First-principles data

Crystal	Space group	Method	Enthalpy of formation [eV atom⁻¹]
Co3MnO6	R3	r²SCAN+U	-1.38
Y₆CoInSi	No. 71	DFT-r2SCAN	-0.43
Hf₂Ga₇	No. 123	DFT-PBE	-0.31
TlCu₂NbS₄	No. 40	r²SCAN+rVV10	-0.73